Simulation summary

Within r2SCAN, SSe₄Sn₄ in Cm, No. 8 is found to have a mean distance from S to its 4 nearest neighbours of 2.816 Å and a mean distance from Se to its 4 nearest neighbours of 2.879 Å.
Within HSE06, CaGe₂MnRu in I4̄m2, No. 119 is found to have a density of states within about 0.2 eV of the Fermi level of 0.269 states/eV per atom, a spin polarisation near the Fermi level of -10.60 % and a largest spin moment on one atom of 3.798 μB.
A neutral calcium vacancy defect (VCa) in CaH₄KRb in I4mm, No. 107 (supercell size: 35 atoms, reference: pure elements) was studied in PBEsol, where its formation energy equals 6.68 eV.
The (10-10) surface of MnSn in P6/mmm (12.3 Å film) was studied in HISS (remark: doubtful), where its work function equals 4.29 eV.
Within r²SCAN50, oxygen-site fluorine (FO) (site 1 of 3) in IrO₈S₂ in C2/m, No. 12 (on 1 of 24 sublattice sites) (remark: doubtful) is found to have a computed widest gap near the Fermi level of 3.703 eV.
the tetragonal Al₃CePd(100) surface (slab thickness = 8.5 Å) was studied in PBEsol, where its surface energy equals 1.54 J/m².
HfN₅Zr₅ in C2/m, No. 12 was studied in BEEF-vdW (remark: doubtful: it includes the strain energy of another functional's geometry), where its formation energy equals -1.57 eV per atom.
Within TPSS, CaCd₂La in Fm3̄m, No. 225 is found to have a density of states within about 0.4 eV of the Fermi level of 0.707 states/eV per atom.
Within MS1, selenium-site antimony (SbSe) in a sheet of Se₆Sn₂Zr (on 1 of 24 sublattice sites) (remark: doubtful) is found to have a work function of 5.38 eV.
A neutral sulfur vacancy defect (VS) (next to 3 Mo and 1 Y) in Chevrel-phase Mo₆S₈Y in R3̄, No. 148 (30-site supercell) was studied in GFN1-xTB (tight binding), where its density of states within about 0.4 eV of the Fermi level equals 0.702 states/eV per atom.
A neutral tellurium vacancy defect (VTe) in Pb₃S₂Te in P1̄, No. 2 (supercell size: 24 atoms, reference: pure elements) was studied in HSE06 (remark: doubtful: it includes the strain energy of another functional's geometry), where its formation energy equals 1.92 eV.
Within HISS, the Cu₃Ga₃Rh(0001) surface in P6₃/m, No. 176 (slab thickness = 10.3 Å) (remark: doubtful) is found to have a density of states within about 0.2 eV of the Fermi level of 0.273 states/eV per atom.